Simulation summary

[transition-state theory on optB88-vdW//r2SCAN+rVV10] a-SiO2 (4.1 OH/nm²), reaction O-H* + MoCl5 → O-MoCl4* + HCl at a full inhibitor layer of (3-aminopropyl)triethoxysilane (bound by APTES + H* → SiC7H18NO2* + C2H6O; 1.4 per nm²), less one molecule per cell,, in-plane cell area 1.45 nm², pressure of the gas 10 Pa (remark: not checked against measurements; an unconfirmed saddle; one patch of a glass that a learned potential made; the slab has a lower form; with estimated vibrations): Arrhenius activation energy Ea with the adsorbed state as initial state, T = 400 °C = 1.05 eV, log10 of the surface reaction rate constant relative to the adsorbed state, k in s⁻¹, T = 400 °C = 5.3, log10(k_rev/s⁻¹) at 400 °C = 8.9, log10 of the reaction probability at 400 °C = -1.2
[transition-state theory on r2SCAN+rVV10] Cl-terminated Si(100)-(2×1), one Cl per surface dimer atom, reaction Cl* + Si2H6 → H* + SiH2(SiH3)Cl, in-plane cell area 1.18 nm², pressure of the gas 10 Pa (remark: this method missed its lab check on sticking probabilities; a lower, reacted state exists): Arrhenius activation energy Ea with the adsorbed state as initial state, T = 250 °C = 1.56 eV, log10 of the first-order pre-exponential factor for reaction of the adsorbed species in s⁻¹ at 250 °C = 11.1, log10 of the surface reaction rate constant relative to the adsorbed state, k in s⁻¹, T = 250 °C = -3.9, log10(k_rev/s⁻¹) at 250 °C = -0.3, log10 of the reaction probability at 250 °C = -17.6